Calculated properties

* CoCuBi [No. 216]: HSE06 hybrid DFT net spin moment 0.67 μB per atom
* Ti4CoAu8Al3 [P4/mmm], at 8 GPa: optB86b-vdW net spin moment 0.27 μB per atom
* hexagonal Gd₂O₃ [No. 164], -0.8% (11-20) biaxial strain: r2SCAN meta-GGA net spin moment 2.80 μB per atom
* MoMnBr₅ [No. 15]: rMS-RPBEl net spin moment 0.29 μB per atom
* K₄RuO₄ [No. 12]: HSE06 hybrid DFT net spin moment 0.22 μB per atom
* TiCoIrAl [P4222]: r²SCAN+rVV10 net spin moment 0.25 μB per atom
* Fe₁₃Ga₃ [No. 38]: PBEsol+SOC net spin moment 1.87 μB per atom
* Ti₃CoS₆ [No. 146], ordering with R3 symmetry, 50% of pairs unlike: r2SCAN meta-GGA net spin moment 0.19 μB per atom [lab value: Ti3CoS6 (phase not stated): saturation moment per atom 0.05 μB (saturation moment, per intercalated metal atom)]
* HfMnRhFe [F-43m]: mBEEF net spin moment 1.27 μB per atom
* HfCrAu₆ [No. 123]: DFT-LDA (remark: not the ground state) net spin moment 0.59 μB per atom
* CrSn12 [Im-3]: DFT-LDA net spin moment 0.25 μB per atom
* CsCl-type MnRh: PBEsol+SOC net spin moment 2.02 μB per atom
* MoTlOF₂ [No. 123]: LAK (remark: doubtful) net spin moment 0.37 μB per atom
* Fe2PtAl3 [P4/mmm]: DFT-LDA net spin moment 0.08 μB per atom
* Ru₂Co₄Ag [No. 160]: DFT (PBEsol) (remark: doubtful) net spin moment 0.86 μB per atom
* Mn₂IrRh₂PtAl₂ [No. 115], ordering with P-4m2 symmetry, 100% of pairs unlike: r²SCAN+rVV10 net spin moment 1.14 μB per atom